Computed values

compound	case	method	remark	result
HCHO on Ru(0001) with 3.1 Me-amd nm⁻² preadsorbed	1.59 nm² cell, Me-amd: N,N'-dimethylacetamidinate	rev-vdW-DF2	-	Bader charge on the adsorbate (net) -0.65 e; adsorbate-induced work function change 0.02 eV; highest adsorbate normal-mode frequency (harmonic approximation) 2542 cm⁻¹
W(CO)6 on NH-terminated θ-TaN(0001), a complete NH layer occupying the next N sites	associative (non-dissociative) adsorption at 1.12 nm⁻²	r²SCAN+rVV10	an idealized termination	Bader charge on the adsorbate (net, positive for electron loss) -0.07 e; work function shift upon adsorption 0.23 eV